With PBEsol on HSE06 geometries, we obtain for a C interstitial complexed with a vanadium-for-Si substitution in 4H-carborundum (4H polytype, charge +1, spin 1, on the quasi-cubic site of Si, about C3v symmetry, nucleus: Si with 4 C at 1.86 to 1.92 Å, 3.93 Å from the atom with the most spin, mean of 3 alike) (remark: the ground state is unsure; the isotropic part lacks core polarization) an isotropic hyperfine interaction with the ²⁹Si nucleus of -12.8 MHz and a ²⁹Si anisotropic hyperfine parameter b (with A∥ = a + 2b) of -1.75 MHz.